Calculated properties

Task: estimate the r2SCAN result for a W atom (bonded to 2 O at 2.18 to 2.45 Å and 8 W at 2.72 to 3.19 Å; in the electrode's outer plane) in a stack of amorphous Al2O3 between W(110) electrodes (remark: one small model of the interface; the stack has a lower, rebuilt form).
Answer: ground-state net Bader charge on the tungsten atom 0.37 e

Task: estimate the PBEsol + Landauer transport result for the bcc V(110)/bcc W(110) interface (bottom-to-top order, 9:8 surface-cell match, maximum strain 0.1%, 19° twist between close-packed rows of successive crystals) (remark: the same calculation in r2SCAN missed its lab check; an idealized interface; its magnetic state is unsure).
Answer: area-normalized resistance 1.29 fΩ m², mean electron reflection probability for incidence from the lower V 77.5 %, 1 − T̄ for electrons incident from the upper W (T̄ = mean transmission probability) 45.9 % and G/A (Landauer) 0.4793 ×10¹⁵ S/m²